Relaxed structures from a DFT study of these cases:
- H2 adsorbed on a full inhibitor layer of butanoic acid (bound by nPrCOOH → C4H7O2* + ½ H2; 6.3 per nm²) on bare Ru(0001)
- the reaction C4H7O2* + H2 → nPrCOOH + H* at a full inhibitor layer of butanoic acid (bound by nPrCOOH → C4H7O2* + ½ H2; 6.3 per nm²) on bare Ru(0001)

They can include metastable forms and reference structures, such as a clean host or a free molecule. Learned potentials proposed many of the starting structures, and made any amorphous part.

A slab (C40H72O20Ru100), relaxed in r2SCAN+rVV10 with the first 50 atoms held:
232
Lattice="13.485 0 0 -6.7425 11.6784 0 0 0 27.5" pbc="T T F"
Ru 0 1.557 6
Ru 2.697 1.557 6
Ru 5.394 1.557 6
Ru 8.091 1.557 6
Ru 10.788 1.557 6
Ru -1.349 3.893 6
Ru 1.348 3.893 6
Ru 4.045 3.893 6
Ru 6.742 3.893 6
Ru 9.439 3.893 6
Ru -2.697 6.229 6
Ru 0 6.229 6
Ru 2.697 6.229 6
Ru 5.394 6.229 6
Ru 8.091 6.229 6
Ru -4.046 8.564 6
Ru -1.349 8.564 6
Ru 1.348 8.564 6
Ru 4.045 8.564 6
Ru 6.742 8.564 6
Ru -5.394 10.9 6
Ru -2.697 10.9 6
Ru 0 10.9 6
Ru 2.697 10.9 6
Ru 5.394 10.9 6
Ru 1.348 0.779 8.126
Ru 4.045 0.779 8.126
Ru 6.742 0.779 8.126
Ru 9.439 0.779 8.126
Ru 12.136 0.779 8.126
Ru 0 3.114 8.126
Ru 2.697 3.114 8.126
Ru 5.394 3.114 8.126
Ru 8.091 3.114 8.126
Ru 10.788 3.114 8.126
Ru -1.349 5.45 8.126
Ru 1.348 5.45 8.126
Ru 4.045 5.45 8.126
Ru 6.742 5.45 8.126
Ru 9.439 5.45 8.126
Ru -2.697 7.786 8.126
Ru 0 7.786 8.126
Ru 2.697 7.786 8.126
Ru 5.394 7.786 8.126
Ru 8.091 7.786 8.126
Ru -4.046 10.121 8.126
Ru -1.349 10.121 8.126
Ru 1.348 10.121 8.126
Ru 4.045 10.121 8.126
Ru 6.742 10.121 8.126
Ru 10.787 1.548 10.246
Ru -1.332 3.896 10.248
Ru 9.428 3.903 10.242
Ru 0.001 1.56 10.26
Ru 2.694 1.56 10.253
Ru 5.401 1.554 10.258
Ru 8.092 1.556 10.265
Ru 1.346 3.889 10.264
Ru 4.043 3.893 10.253
Ru 6.748 3.894 10.258
Ru -2.699 6.223 10.254
Ru 0.007 6.232 10.259
Ru 2.693 6.231 10.252
Ru 5.4 6.226 10.257
Ru 8.085 6.226 10.263
Ru -4.049 8.568 10.251
Ru -1.341 8.563 10.258
Ru 1.344 8.562 10.264
Ru 4.043 8.565 10.253
Ru 6.748 8.565 10.256
Ru -5.397 10.896 10.263
Ru -2.698 10.901 10.253
Ru 0.007 10.902 10.258
Ru 2.693 10.901 10.254
Ru 5.403 10.896 10.258
Ru 1.349 0.761 12.301
Ru 4.042 0.776 12.26
Ru 6.751 0.795 12.318
Ru 9.463 0.755 12.302
Ru 12.108 0.778 12.296
Ru 0.015 3.131 12.321
Ru 2.721 3.099 12.298
Ru 5.366 3.131 12.289
Ru 8.085 3.105 12.304
Ru 10.789 3.101 12.267
Ru 1.35 5.432 12.304
Ru 4.041 5.446 12.259
Ru -1.372 5.474 12.291
Ru 6.747 5.466 12.318
Ru 9.459 5.452 12.3
Ru -2.7 7.782 12.256
Ru 0.005 7.801 12.318
Ru 2.719 7.77 12.297
Ru 5.364 7.804 12.288
Ru 8.087 7.771 12.299
Ru -4.02 10.107 12.298
Ru -1.374 10.14 12.29
Ru 1.349 10.103 12.303
Ru 4.043 10.117 12.259
Ru 6.755 10.131 12.318
H 10.372 3.142 13.985
H 11.215 3.141 13.982
O 1.285 0.58 14.358
O 9.673 0.629 14.397
O 11.908 0.793 14.393
O 6.82 1.021 14.4
O 7.998 2.938 14.366
O 2.938 2.975 14.384
O 5.16 3.27 14.37
O 0.097 3.351 14.406
O 1.282 5.262 14.367
O 9.668 5.45 14.394
O -1.582 5.624 14.377
O 6.815 5.696 14.396
O 2.933 7.644 14.382
O 7.99 7.616 14.354
O 5.154 7.948 14.368
O 0.077 8.026 14.4
O 1.284 9.925 14.361
O -3.795 9.976 14.384
O -1.574 10.283 14.37
O 6.858 10.336 14.396
C 7.38 6.684 14.948
C 10.789 0.752 14.974
C 7.384 2.005 14.958
C 4.047 3.156 14.955
C 0.661 4.337 14.961
C -2.699 5.563 14.964
C 4.041 7.827 14.954
C 0.654 9.005 14.954
C -2.687 10.165 14.956
C -6.072 11.326 14.95
H 4.877 0.64 16.202
H 11.624 2.932 16.241
H 4.88 5.304 16.204
H -1.872 7.677 16.234
H 4.878 9.963 16.222
H 3.14 0.617 16.314
H 9.882 2.913 16.329
H 3.142 5.286 16.306
H 3.14 9.949 16.339
C 4.045 3.354 16.441
H -3.606 7.648 16.381
C 4.039 8.013 16.441
C -2.692 10.365 16.442
C 10.785 0.974 16.461
C 7.354 2.076 16.465
C 0.618 4.411 16.467
C -2.692 5.721 16.456
C 7.354 6.756 16.454
C 0.619 9.085 16.46
C -6.115 11.408 16.456
H 1.565 1.641 16.643
H -0.152 1.714 16.571
H 6.607 4.073 16.584
H -0.133 6.406 16.597
H 6.577 8.738 16.597
H 8.293 8.666 16.623
H 1.571 10.988 16.636
H -0.144 11.076 16.572
C 4.044 0.183 16.742
H 8.322 3.972 16.677
C 4.042 4.85 16.74
H 1.582 6.305 16.681
H 6.471 1.548 16.823
H 8.204 1.493 16.83
C 10.781 2.471 16.762
H 1.463 3.826 16.84
H -0.27 3.883 16.817
H 6.477 6.221 16.818
H 8.211 6.18 16.814
C -2.693 7.21 16.786
H 1.469 8.508 16.833
H -0.265 8.557 16.82
C 4.043 9.504 16.758
H -5.264 10.837 16.836
H 6.487 10.874 16.81
H 9.903 0.505 16.897
H 11.665 0.512 16.902
H 3.164 2.88 16.873
H 4.927 2.89 16.876
H -1.808 5.243 16.873
H 9.914 5.237 16.881
H 3.157 7.538 16.868
H 4.919 7.54 16.872
H -3.571 9.888 16.874
H -1.809 9.904 16.878
C 0.666 1.142 17.006
C 7.411 3.485 17.025
C 0.674 5.817 17.031
C 7.406 8.165 17.01
C 0.671 10.499 17.007
C 4.139 0.444 18.239
C 4.13 5.113 18.237
C 10.858 2.734 18.26
C -2.568 7.46 18.282
C 4.144 9.748 18.258
C 0.61 1.153 18.526
H 3.895 1.476 18.496
C 7.338 3.488 18.544
H 10.628 3.772 18.506
H 3.881 6.144 18.493
C 7.388 8.172 18.53
H -2.816 8.489 18.549
C 0.622 10.517 18.527
H 3.918 10.781 18.527
H 5.143 0.235 18.609
H 11.853 2.511 18.645
H 5.134 4.91 18.612
C 0.609 5.811 18.551
H -1.554 7.261 18.63
H 5.145 9.519 18.624
H 10.151 2.101 18.802
H 3.443 4.463 18.786
H -3.238 6.804 18.843
H 3.446 9.106 18.802
H -3.291 11.475 18.789
H -0.314 0.697 18.893
H 0.661 2.17 18.925
H 6.399 3.05 18.897
H 7.406 4.501 18.95
H -0.33 5.376 18.906
H 8.229 7.608 18.937
H 6.474 7.713 18.918
H 7.446 9.188 18.931
H -0.305 10.072 18.899
H 0.684 11.535 18.921
H 1.439 0.589 18.956
H 8.149 2.902 18.98
H 1.419 5.217 18.977
H 0.687 6.82 18.964
H 1.448 9.946 18.955

A slab (C40H72O20Ru100), relaxed in r2SCAN+rVV10 with the first 50 atoms held:
232
Lattice="13.485 0 0 -6.7425 11.6784 0 0 0 27.5" pbc="T T F"
Ru 0 1.557 6
Ru 2.697 1.557 6
Ru 5.394 1.557 6
Ru 8.091 1.557 6
Ru 10.788 1.557 6
Ru -1.349 3.893 6
Ru 1.348 3.893 6
Ru 4.045 3.893 6
Ru 6.742 3.893 6
Ru 9.439 3.893 6
Ru -2.697 6.229 6
Ru 0 6.229 6
Ru 2.697 6.229 6
Ru 5.394 6.229 6
Ru 8.091 6.229 6
Ru -4.046 8.564 6
Ru -1.349 8.564 6
Ru 1.348 8.564 6
Ru 4.045 8.564 6
Ru 6.742 8.564 6
Ru -5.394 10.9 6
Ru -2.697 10.9 6
Ru 0 10.9 6
Ru 2.697 10.9 6
Ru 5.394 10.9 6
Ru 1.348 0.779 8.126
Ru 4.045 0.779 8.126
Ru 6.742 0.779 8.126
Ru 9.439 0.779 8.126
Ru 12.136 0.779 8.126
Ru 0 3.114 8.126
Ru 2.697 3.114 8.126
Ru 5.394 3.114 8.126
Ru 8.091 3.114 8.126
Ru 10.788 3.114 8.126
Ru -1.349 5.45 8.126
Ru 1.348 5.45 8.126
Ru 4.045 5.45 8.126
Ru 6.742 5.45 8.126
Ru 9.439 5.45 8.126
Ru -2.697 7.786 8.126
Ru 0 7.786 8.126
Ru 2.697 7.786 8.126
Ru 5.394 7.786 8.126
Ru 8.091 7.786 8.126
Ru -4.046 10.121 8.126
Ru -1.349 10.121 8.126
Ru 1.348 10.121 8.126
Ru 4.045 10.121 8.126
Ru 6.742 10.121 8.126
Ru 0.007 1.559 10.258
Ru 2.694 1.56 10.252
Ru 5.401 1.554 10.258
Ru 8.086 1.554 10.263
Ru 10.786 1.559 10.252
Ru -1.341 3.889 10.258
Ru 1.344 3.89 10.263
Ru 4.044 3.894 10.252
Ru 6.749 3.893 10.258
Ru 9.437 3.896 10.252
Ru -2.699 6.23 10.252
Ru 0.007 6.229 10.258
Ru 2.693 6.231 10.252
Ru 5.401 6.226 10.257
Ru 8.086 6.225 10.263
Ru -4.048 8.568 10.252
Ru -1.341 8.561 10.257
Ru 1.343 8.562 10.264
Ru 4.044 8.566 10.252
Ru 6.749 8.566 10.257
Ru -5.399 10.897 10.263
Ru -2.699 10.902 10.252
Ru 0.008 10.901 10.258
Ru 2.694 10.902 10.253
Ru 5.401 10.897 10.258
Ru 1.351 0.762 12.304
Ru 4.042 0.777 12.258
Ru 6.749 0.795 12.319
Ru 9.464 0.766 12.297
Ru 12.11 0.795 12.289
Ru 0.007 3.13 12.319
Ru 2.72 3.101 12.297
Ru 5.366 3.132 12.289
Ru 8.092 3.098 12.303
Ru 10.784 3.112 12.259
Ru 1.349 5.433 12.303
Ru 4.042 5.448 12.258
Ru 9.463 5.436 12.296
Ru -1.376 5.468 12.289
Ru 6.749 5.466 12.319
Ru -2.699 7.783 12.258
Ru 0.006 7.802 12.319
Ru 2.721 7.772 12.296
Ru 5.367 7.804 12.289
Ru 8.093 7.768 12.302
Ru -4.022 10.108 12.296
Ru -1.376 10.139 12.289
Ru 1.35 10.105 12.305
Ru 4.042 10.119 12.259
Ru 6.749 10.136 12.319
O 1.28 0.593 14.364
O 9.68 0.646 14.38
O 11.904 0.935 14.368
O 6.823 1.021 14.399
O 8.022 2.925 14.361
O 2.936 2.986 14.38
O 5.161 3.267 14.368
O 0.078 3.356 14.398
O 1.276 5.261 14.361
O 9.679 5.314 14.379
O -1.583 5.608 14.369
O 6.822 5.69 14.399
O 2.937 7.647 14.378
O 8.02 7.595 14.359
O 5.161 7.944 14.369
O 0.081 8.029 14.398
O 1.28 9.933 14.365
O -3.805 9.985 14.379
O -1.582 10.277 14.368
O 6.825 10.367 14.398
C 10.789 0.828 14.952
C 7.394 2.003 14.954
C 4.046 3.165 14.952
C 0.649 4.338 14.954
C -2.698 5.499 14.952
C 7.393 6.673 14.953
C 4.046 7.833 14.952
C 0.651 9.01 14.956
C -2.696 10.169 14.952
C -6.09 11.348 14.955
H 4.873 0.651 16.204
H 11.608 2.988 16.197
H 4.867 5.325 16.2
H -1.879 7.658 16.195
H 4.865 9.993 16.216
H 3.133 0.629 16.261
H 9.87 2.961 16.285
H 3.128 5.299 16.285
H -3.617 7.634 16.288
H 3.125 9.968 16.267
C 10.781 1.034 16.437
C 4.037 3.371 16.436
C -2.708 5.705 16.437
C 4.032 8.039 16.436
C -2.706 10.378 16.435
C 7.35 2.086 16.46
C 0.605 4.417 16.46
C 7.349 6.76 16.459
H 6.584 8.749 16.538
C 0.603 9.086 16.462
C -6.135 11.423 16.462
H -0.139 1.742 16.57
H 6.593 4.079 16.557
H -0.151 6.41 16.565
H 8.298 8.666 16.638
H -0.139 11.086 16.556
C 4.023 0.199 16.722
H 1.574 1.636 16.702
C 10.769 2.531 16.728
H 8.308 3.987 16.656
C 4.026 4.868 16.729
H 1.564 6.316 16.671
C -2.718 7.203 16.728
C 4.015 9.536 16.728
H 1.572 10.978 16.709
H 8.198 1.509 16.84
H 6.463 1.559 16.813
H 1.453 3.838 16.837
H -0.28 3.887 16.812
H 6.465 6.231 16.816
H 8.2 6.19 16.842
H 1.449 8.506 16.842
H -0.284 8.557 16.808
H -5.288 10.843 16.838
H 6.463 10.892 16.81
H 9.899 0.559 16.865
H 11.662 0.575 16.879
H 3.154 2.897 16.863
H 4.917 2.911 16.88
H -1.827 5.246 16.88
H 9.895 5.231 16.865
H 3.15 7.562 16.86
H 4.912 7.583 16.883
H -3.587 9.903 16.864
H -1.825 9.922 16.88
C 0.654 1.151 17.026
C 7.398 3.5 17.007
C 0.652 5.827 17.015
C 7.391 8.179 16.995
C 0.647 10.495 17.023
C 4.069 0.469 18.22
C 10.843 2.801 18.225
C 4.097 5.134 18.227
C -2.64 7.473 18.224
C 4.057 9.801 18.227
C 0.547 1.147 18.544
H 3.82 1.503 18.463
C 7.32 3.518 18.526
H 10.584 3.831 18.475
C 0.569 5.836 18.533
H 3.846 6.166 18.478
C 7.312 8.215 18.513
H -2.881 8.507 18.471
C 0.523 10.497 18.54
H 3.822 10.837 18.473
H 5.059 0.261 18.625
H 11.844 2.606 18.609
H 5.096 4.93 18.613
H -1.641 7.261 18.609
H 5.042 9.575 18.637
H -3.381 11.505 18.749
H 10.155 2.148 18.77
H 3.403 4.486 18.768
H -3.338 6.833 18.771
H 3.336 9.167 18.751
H -0.404 0.718 18.874
H 6.383 3.08 18.881
H 7.382 4.536 18.92
H -0.371 5.397 18.882
H 0.632 6.851 18.936
H 6.386 7.758 18.874
H 7.348 9.24 18.892
H -0.43 10.065 18.86
H 0.586 11.509 18.949
H 1.343 0.55 18.995
H 0.618 2.157 18.957
H 8.133 2.942 18.971
H 1.379 5.255 18.977
H 8.14 7.666 18.966
H 1.316 9.905 19.002
H -4.134 9.648 20.852
H -3.398 9.619 20.949

A slab (C40H70O20Ru100), relaxed in r2SCAN+rVV10 with the first 50 atoms held:
230
Lattice="13.485 0 0 -6.7425 11.6784 0 0 0 27.5" pbc="T T F"
Ru 0 1.557 6
Ru 2.697 1.557 6
Ru 5.394 1.557 6
Ru 8.091 1.557 6
Ru 10.788 1.557 6
Ru -1.349 3.893 6
Ru 1.348 3.893 6
Ru 4.045 3.893 6
Ru 6.742 3.893 6
Ru 9.439 3.893 6
Ru -2.697 6.229 6
Ru 0 6.229 6
Ru 2.697 6.229 6
Ru 5.394 6.229 6
Ru 8.091 6.229 6
Ru -4.046 8.564 6
Ru -1.349 8.564 6
Ru 1.348 8.564 6
Ru 4.045 8.564 6
Ru 6.742 8.564 6
Ru -5.394 10.9 6
Ru -2.697 10.9 6
Ru 0 10.9 6
Ru 2.697 10.9 6
Ru 5.394 10.9 6
Ru 1.348 0.779 8.126
Ru 4.045 0.779 8.126
Ru 6.742 0.779 8.126
Ru 9.439 0.779 8.126
Ru 12.136 0.779 8.126
Ru 0 3.114 8.126
Ru 2.697 3.114 8.126
Ru 5.394 3.114 8.126
Ru 8.091 3.114 8.126
Ru 10.788 3.114 8.126
Ru -1.349 5.45 8.126
Ru 1.348 5.45 8.126
Ru 4.045 5.45 8.126
Ru 6.742 5.45 8.126
Ru 9.439 5.45 8.126
Ru -2.697 7.786 8.126
Ru 0 7.786 8.126
Ru 2.697 7.786 8.126
Ru 5.394 7.786 8.126
Ru 8.091 7.786 8.126
Ru -4.046 10.121 8.126
Ru -1.349 10.121 8.126
Ru 1.348 10.121 8.126
Ru 4.045 10.121 8.126
Ru 6.742 10.121 8.126
Ru 0.007 1.558 10.258
Ru 2.694 1.56 10.252
Ru 5.401 1.554 10.258
Ru 8.086 1.554 10.264
Ru 10.785 1.559 10.252
Ru -1.341 3.889 10.258
Ru 1.344 3.89 10.263
Ru 4.044 3.894 10.253
Ru 6.749 3.893 10.258
Ru 9.436 3.896 10.252
Ru -2.699 6.23 10.252
Ru 0.007 6.229 10.258
Ru 2.693 6.231 10.252
Ru 5.401 6.226 10.257
Ru 8.086 6.225 10.263
Ru -4.048 8.568 10.252
Ru -1.341 8.561 10.257
Ru 1.343 8.562 10.263
Ru 4.044 8.566 10.252
Ru 6.749 8.565 10.257
Ru -5.399 10.897 10.264
Ru -2.699 10.902 10.252
Ru 0.008 10.901 10.258
Ru 2.694 10.903 10.252
Ru 5.401 10.897 10.258
Ru 1.351 0.761 12.304
Ru 4.042 0.777 12.259
Ru 6.748 0.795 12.319
Ru 9.464 0.766 12.297
Ru 12.109 0.795 12.289
Ru 0.006 3.13 12.319
Ru 2.72 3.1 12.297
Ru 5.366 3.131 12.289
Ru 8.092 3.098 12.304
Ru 10.784 3.111 12.259
Ru 1.349 5.433 12.302
Ru 4.042 5.448 12.258
Ru 9.463 5.436 12.297
Ru -1.376 5.468 12.289
Ru 6.749 5.466 12.318
Ru -2.699 7.783 12.258
Ru 0.007 7.801 12.319
Ru 2.721 7.772 12.296
Ru 5.367 7.804 12.289
Ru 8.093 7.768 12.302
Ru -4.022 10.108 12.297
Ru -1.376 10.139 12.289
Ru 1.35 10.105 12.303
Ru 4.043 10.119 12.258
Ru 6.749 10.136 12.319
O 1.281 0.592 14.363
O 9.68 0.644 14.38
O 11.904 0.933 14.368
O 6.823 1.022 14.398
O 8.021 2.926 14.363
O 2.936 2.984 14.381
O 5.161 3.267 14.368
O 0.077 3.357 14.398
O 1.276 5.261 14.36
O 9.679 5.316 14.38
O -1.583 5.61 14.368
O 6.822 5.691 14.398
O 2.938 7.647 14.379
O 8.02 7.595 14.36
O 5.161 7.945 14.369
O 0.081 8.027 14.398
O 1.281 9.931 14.361
O -3.805 9.985 14.38
O -1.581 10.276 14.369
O 6.825 10.365 14.398
C 10.79 0.826 14.952
C 7.394 2.003 14.955
C 4.046 3.163 14.953
C 0.649 4.338 14.953
C -2.697 5.5 14.953
C 7.393 6.673 14.953
C 4.046 7.833 14.952
C 0.652 9.008 14.954
C -2.696 10.168 14.953
C -6.089 11.347 14.954
H 4.865 0.65 16.207
H 11.61 2.985 16.203
H 4.867 5.323 16.192
H -1.876 7.656 16.201
H 4.868 9.991 16.206
H 3.126 0.622 16.275
H 9.871 2.958 16.274
H 3.129 5.298 16.292
H -3.614 7.633 16.302
H 3.129 9.968 16.285
C 10.781 1.032 16.437
C 4.039 3.37 16.437
C -2.706 5.703 16.437
C 4.035 8.038 16.437
C -2.705 10.374 16.437
C 7.35 2.079 16.461
C 0.608 4.418 16.459
C 7.35 6.756 16.459
C 0.608 9.088 16.46
C -6.135 11.424 16.461
H -0.142 1.742 16.559
H 6.604 4.077 16.569
H -0.153 6.409 16.572
H 6.587 8.746 16.557
H 8.302 8.659 16.646
H -0.147 11.083 16.554
C 4.02 0.193 16.728
H 1.57 1.641 16.691
C 10.766 2.529 16.727
H 8.318 3.971 16.692
C 4.031 4.867 16.729
H 1.562 6.32 16.657
C -2.713 7.199 16.736
C 4.025 9.535 16.731
H 1.567 10.987 16.671
H 6.463 1.55 16.811
H 8.196 1.498 16.837
H 1.458 3.84 16.834
H -0.276 3.888 16.814
H 6.464 6.227 16.814
H 8.199 6.18 16.838
H 1.455 8.512 16.84
H -0.279 8.56 16.811
H -5.288 10.846 16.84
H 6.464 10.894 16.81
H 9.9 0.555 16.865
H 11.663 0.575 16.879
H 3.158 2.896 16.867
H 4.921 2.909 16.878
H -1.826 5.24 16.878
H 9.896 5.228 16.864
H 3.153 7.563 16.863
H 4.915 7.578 16.881
H -3.585 9.895 16.866
H -1.823 9.919 16.88
C 0.652 1.156 17.019
C 7.4 3.487 17.023
C 0.657 5.829 17.012
C 7.397 8.17 17.004
C 0.653 10.501 17.011
C 4.077 0.46 18.226
C 10.825 2.8 18.224
C 4.115 5.137 18.226
C -2.627 7.46 18.233
C 4.092 9.799 18.229
C 0.545 1.161 18.536
H 3.839 1.495 18.473
C 7.302 3.486 18.541
H 10.565 3.83 18.471
C 0.591 5.839 18.532
H 3.852 6.165 18.477
C 7.327 8.191 18.523
H -2.865 8.494 18.488
C 0.56 10.516 18.529
H 3.853 10.834 18.48
H 5.068 0.241 18.625
H 11.822 2.604 18.619
H 5.121 4.949 18.602
H -1.627 7.244 18.611
H 5.086 9.582 18.621
H 10.131 2.148 18.762
H 3.437 4.48 18.777
H -3.324 6.818 18.778
H 3.387 9.159 18.766
H -3.376 11.501 18.759
H -0.403 0.728 18.869
H 0.609 2.175 18.942
H 6.351 3.061 18.877
H -0.342 5.393 18.891
H 0.651 6.855 18.933
H 6.396 7.744 18.884
H 7.381 9.211 18.915
H -0.379 10.072 18.873
H 0.613 11.533 18.926
H 1.345 0.574 18.991
H 8.097 2.888 18.988
H 7.379 4.497 18.951
H 1.41 5.264 18.966
H 8.148 7.624 18.965
H 1.371 9.942 18.981

A slab (C36H64O18Ru100), relaxed in r2SCAN+rVV10 with the first 50 atoms held:
218
Lattice="13.485 0 0 -6.7425 11.6784 0 0 0 27.5" pbc="T T F"
Ru 0 1.557 6
Ru 2.697 1.557 6
Ru 5.394 1.557 6
Ru 8.091 1.557 6
Ru 10.788 1.557 6
Ru -1.349 3.893 6
Ru 1.348 3.893 6
Ru 4.045 3.893 6
Ru 6.742 3.893 6
Ru 9.439 3.893 6
Ru -2.697 6.229 6
Ru 0 6.229 6
Ru 2.697 6.229 6
Ru 5.394 6.229 6
Ru 8.091 6.229 6
Ru -4.046 8.564 6
Ru -1.349 8.564 6
Ru 1.348 8.564 6
Ru 4.045 8.564 6
Ru 6.742 8.564 6
Ru -5.394 10.9 6
Ru -2.697 10.9 6
Ru 0 10.9 6
Ru 2.697 10.9 6
Ru 5.394 10.9 6
Ru 1.348 0.779 8.126
Ru 4.045 0.779 8.126
Ru 6.742 0.779 8.126
Ru 9.439 0.779 8.126
Ru 12.136 0.779 8.126
Ru 0 3.114 8.126
Ru 2.697 3.114 8.126
Ru 5.394 3.114 8.126
Ru 8.091 3.114 8.126
Ru 10.788 3.114 8.126
Ru -1.349 5.45 8.126
Ru 1.348 5.45 8.126
Ru 4.045 5.45 8.126
Ru 6.742 5.45 8.126
Ru 9.439 5.45 8.126
Ru -2.697 7.786 8.126
Ru 0 7.786 8.126
Ru 2.697 7.786 8.126
Ru 5.394 7.786 8.126
Ru 8.091 7.786 8.126
Ru -4.046 10.121 8.126
Ru -1.349 10.121 8.126
Ru 1.348 10.121 8.126
Ru 4.045 10.121 8.126
Ru 6.742 10.121 8.126
Ru 2.685 1.568 10.241
Ru 5.403 1.559 10.233
Ru 6.753 3.898 10.248
Ru 9.436 3.89 10.25
Ru 2.696 6.231 10.25
Ru -2.701 10.893 10.232
Ru -0.002 1.556 10.269
Ru 8.084 1.559 10.251
Ru 10.785 1.555 10.26
Ru -1.342 3.891 10.256
Ru 1.348 3.888 10.269
Ru 4.049 3.887 10.257
Ru -2.699 6.228 10.255
Ru 0.007 6.231 10.259
Ru 5.402 6.226 10.262
Ru 8.087 6.227 10.266
Ru -4.049 8.564 10.255
Ru -1.339 8.558 10.261
Ru 1.343 8.562 10.264
Ru 4.044 8.568 10.255
Ru 6.749 8.568 10.261
Ru -5.396 10.902 10.27
Ru 0.005 10.903 10.251
Ru 2.696 10.905 10.253
Ru 5.399 10.902 10.269
Ru 4.064 0.777 12.235
Ru 1.348 0.771 12.318
Ru 6.736 0.79 12.275
Ru 9.424 0.795 12.307
Ru 12.084 0.797 12.32
Ru 0.01 3.13 12.324
Ru 2.748 3.104 12.323
Ru 5.413 3.102 12.298
Ru 8.095 3.1 12.271
Ru 10.771 3.112 12.262
Ru 1.351 5.435 12.295
Ru 4.049 5.443 12.261
Ru 9.461 5.424 12.307
Ru -1.377 5.468 12.293
Ru 6.756 5.454 12.322
Ru -2.7 7.782 12.26
Ru 0.015 7.801 12.326
Ru 2.724 7.769 12.298
Ru 5.367 7.807 12.296
Ru 8.093 7.766 12.304
Ru -4.017 10.112 12.303
Ru -1.38 10.137 12.302
Ru 1.345 10.117 12.297
Ru 4.04 10.124 12.267
Ru 6.749 10.141 12.324
H 4.205 0.785 13.847
O 1.275 5.277 14.334
O 1.276 9.961 14.35
O 1.223 0.61 14.372
O 9.529 0.832 14.385
O 11.774 0.915 14.426
O 3.059 3.166 14.421
O 5.308 3.178 14.363
O 0.106 3.357 14.4
O 9.693 5.271 14.405
O -1.577 5.619 14.371
O 6.853 5.658 14.404
O 8.036 7.571 14.355
O 2.941 7.661 14.384
O 5.168 7.909 14.379
O 0.13 8.025 14.407
O -3.824 9.986 14.381
O -1.587 10.133 14.4
O 6.801 10.364 14.401
C 0.682 4.343 14.943
C 10.64 0.902 14.985
C 4.198 3.177 14.966
C -2.68 5.478 14.969
C 7.424 6.643 14.954
C 4.052 7.813 14.963
C 0.666 9.028 14.953
C -2.714 10.112 14.968
C -6.137 11.359 14.962
H 5.028 5.271 16.213
H -1.819 7.602 16.212
H 4.849 9.967 16.224
H 3.119 0.589 16.251
H 9.532 2.934 16.29
H 4.855 0.609 16.4
H -0.218 1.769 16.429
C 0.704 4.423 16.447
H 1.62 6.343 16.445
H 3.114 9.927 16.365
C 10.569 1.062 16.478
H 11.272 3.079 16.487
C 4.276 3.294 16.462
C -2.661 5.656 16.459
C 7.411 6.722 16.459
H -3.545 7.606 16.456
C 4.045 7.998 16.453
H 8.305 8.659 16.529
C 0.608 9.157 16.454
C -2.748 10.32 16.455
H -0.236 11.123 16.491
H 1.484 11.107 16.534
C -6.215 11.453 16.466
H 3.331 5.213 16.627
H 6.591 8.691 16.592
H 1.481 1.674 16.728
H -0.084 6.397 16.671
C 3.952 0.13 16.788
C 10.391 2.534 16.839
H 5.196 2.811 16.798
H 1.572 3.839 16.772
H -0.168 3.899 16.845
H 6.544 6.182 16.835
H 8.28 6.16 16.814
C -2.62 7.143 16.798
H -0.266 8.616 16.82
C 4.029 9.492 16.769
H 6.379 10.921 16.8
H 9.714 0.5 16.85
H 11.475 0.671 16.937
H 3.425 2.792 16.922
C 4.301 4.768 16.855
H -1.778 5.167 16.87
H 9.943 5.185 16.894
H 3.172 7.509 16.885
H 4.935 7.54 16.88
H 1.471 8.622 16.863
H -3.633 9.83 16.862
H -1.872 9.865 16.911
C 0.609 10.599 16.937
H -5.369 10.893 16.875
C 0.532 1.202 16.984
C 0.805 5.843 16.971
C 7.453 8.149 16.98
C 3.833 0.332 18.292
C 10.2 2.719 18.338
C 4.652 4.947 18.325
C -2.409 7.362 18.289
C 4.145 9.734 18.267
C 0.283 1.276 18.483
H 5.672 4.607 18.525
C 1.004 5.889 18.477
C 7.511 8.213 18.497
C 0.571 10.69 18.455
H 3.974 10.78 18.529
H 3.7 1.382 18.56
H 10.096 3.771 18.608
H 4.577 5.99 18.639
H -1.399 7.072 18.587
H -2.558 8.404 18.577
H 5.134 9.454 18.632
H 9.301 2.197 18.678
H -3.763 11.456 18.688
H 7.257 0.049 18.794
H 12.817 0.807 18.752
H 0.251 2.312 18.832
H 1.929 5.388 18.768
H 1.053 6.918 18.846
H 3.413 9.132 18.814
H -2.018 11.647 18.806
H 11.048 2.317 18.896
H -3.105 6.755 18.875
H 8.402 7.714 18.881
H 7.53 9.246 18.854
H -0.294 10.159 18.863
H 1.461 10.243 18.901
H 1.064 0.763 19.048
H 3.983 4.361 18.962
H 0.185 5.389 19.004
H 6.645 7.722 18.951

A molecule (C4H8O2), relaxed in r2SCAN+rVV10:
14
C4H8O2
C -0.146 0.534 1.952
C 0.05 0.644 0.447
C 0.088 -0.738 -0.219
C 0.318 -0.625 -1.697
O 1.351 -0.85 -2.274
O -0.791 -0.187 -2.342
H -0.167 1.52 2.419
H -1.086 0.031 2.189
H 0.662 -0.037 2.413
H 0.984 1.169 0.229
H -0.755 1.232 0.003
H 0.897 -1.337 0.197
H -0.861 -1.25 -0.041
H -0.545 -0.107 -3.275
